Formula & Space group & Case & Theory & Remark & Result \\
\hline
reaction AlCl3* → AlCl2* + Cl* on Al/Sc-terminated Al3Sc(111) precovered with 2.5 (MeCp) per nm² & - & 2.03 nm² cell & harmonic transition-state theory on rev-vdW-DF2 & this method missed its lab check on clean surfaces' barriers; the surface itself rearranges; the layer rearranges into a higher form than its reference, and a lower one may exist; an adsorbed state may be short-lived; it may split as it lands; the saddle has no imaginary mode on a rigid slab; may include a further rebuilding of the surface; may be too fast, as any rise to the separated fragments isn't counted & log10 of the forward rate constant in s⁻¹ (200 °C) 12.1; log10 of the forward rate constant in s⁻¹ (300 °C) 12.1; log10 of the forward rate constant in s⁻¹ (400 °C) 12.1 \\
HfZrO$_{4}$ (HZO) & Pc & Zn dopant on a Hf site, net spin 0 μB at charge 0 and 1 μB at charge -1 & DD-r2SCAN & a lower electronic state was found; one charge is never the lowest (negative U); one vibration describes it poorly; the carrier changes its orbital on the way; such barriers missed their lab check, and real ones can be far lower & Marcus capture barrier (electron capture at charge 0) 0.05 eV \\
substitutional Ir atom in the top layer of Ta(110) & - & - & RPBE on rescaled rev-vdW-DF2 geometries & the same calculation in rev-vdW-DF2 missed its lab check on pure metals & substitution energy (Ir taken from solid Ir, Ta returned to solid Ta) -1.73 eV; segregation energy (from the like site 4.6 Å deep, negative if this site is favored) 0.11 eV \\
amorphous In-Ga-Zn oxide (In:Ga:Zn = 2:1:2) & - & O atom (bonded to 1 In and 2 Ga; 2.69 Å from the defect) at interstitial H (charge -1; as H on metal; nearest metals Ga at 1.7 Å, In at 1.8 Å, Zn at 3.0 Å, In at 3.0 Å and Zn at 3.1 Å) & r2SCAN meta-GGA & not checked against measurements; a learned potential made the glass; usually not the lowest form at this charge; includes a lasting rearrangement of the glass; without the cell's charged background, about 0.2 eV higher per unit of positive charge; with the core hole its sign may differ & initial-state O 1s binding-energy shift (relative to its element's mean in the defect-free film) 0.26 eV; initial-state O 1s binding-energy shift (relative to the same atom without the defect) -0.17 eV \\
the reaction CH2CCHNH2* → CH2CCHNH* + H* on Al/Cu-terminated θ-CuAl2(101) & - & - & rev-vdW-DF2 & not checked against measurements & reaction energy (each species adsorbed separately) -0.36 eV \\
a-In–Ga–Zn–O with cation ratio In:Ga:Zn = 5:1:3 & - & O atom (bonded to 2 In and 1 Ga; 2.75 Å from the defect) at an O vacancy holding one H (charge +1; as H on metal; the missing O was bonded to 1 In, 1 Ga and 1 Zn; nearest metals Ga at 1.7 Å, Zn at 1.8 Å, In at 2.3 Å, Zn at 3.4 Å and In at 3.5 Å) & r2SCAN meta-GGA & such values missed their lab check; a learned potential made the glass & quadrupole coupling C_Q of ¹⁷O 5.34 MHz; field-gradient asymmetry η 0.24 \\
a-In–Ga–Zn–O with cation ratio In:Ga:Zn = 2:3:1 & - & Ga atom (neighbours O at 1.80, 1.85 and 1.93 Å; nearest metal In at 2.99 Å; 1.68 Å from the defect) with the most spin in its sphere at an O vacancy with one H 2.3 Å away (charge 0; as H on metal; the missing O was bonded to 2 In and 1 Ga; the metals nearest to the vacant site are Ga at 1.7 Å, In at 1.8 Å, In at 2.5 Å, Ga at 2.9 Å and Zn at 3.1 Å) & r2SCAN meta-GGA & a learned potential made the glass; this form is never the stable one in HSE06 & net s spin on the atom (in its PAW sphere) 0.046 electrons; net p spin on the atom (in its PAW sphere) 0.062 electrons; net d spin on the atom (in its PAW sphere) 0.009 electrons \\
aqueous conversion of [WO2(C4H4O5)(OH)]⁻ (distorted octahedral, singlet, ligand bound by 1 alcohol O and 2 carboxyl O, protonated at carboxyl O) to [WO2(C4H4O5)(OH)]⁻ (trigonal bipyramidal, singlet, ligand bound by 1 alcohol O and 1 carboxyl O, protonated at carboxyl O) & - & ligand, in any protonation state: L-malate & ωB97M-V/SMD//B3LYP-D4 with no outer waters & not checked against measurements & standard Gibbs energy change at 25 °C 10.2 kJ/mol \\